bare W(110), F atom (bonded to 2 W of the surface) of adsorbed atomic F, coverage 0.88 per nm² by r²SCAN+rVV10 => bond length F-W (to the surface) 2.13 Å, height above the adsorbate-free surface's top heavy atom 1.7 Å
amorphous SiO2 surface with OH at an areal density of 4.1 nm⁻², F atom (in F4W; bonded to W; one of 4 alike) of the adsorbed product of the step O-H* + O-WF5* → (O)2WF4* + HF (earlier: WF6 binds at O-H and loses F as HF), at a coverage of 0.69/nm² by r²SCAN+rVV10 (remark: one small patch, and a learned potential made the glass; the surface is metastable, as it has a lower form; the product may have lower forms) => bond length F-W 1.87 Å, height above the adsorbate-free surface's top heavy atom -1.5 Å